DFT results

With PBEsol, we obtain for C1b MnNiSb(1 1 0) surface (8.2 Å film) an average nearest-neighbour interatomic distance of 2.460 Å, an extent of the slab's atomic coordinates along the surface normal of 6.378 Å and a min. internuclear distance of 2.368 Å.